compound	space group	system	method	theoretical lowest direct bandgap [eV]
AlBN₂	P3m1	(112̄0) slab, 5.7 Å film	PBE0@PBE	4.442